Computed values

We ran GGA-PBE on La11CrNi3Ge6 (space group Cm) and found that its net spin moment is 0.2 μ_B/atom.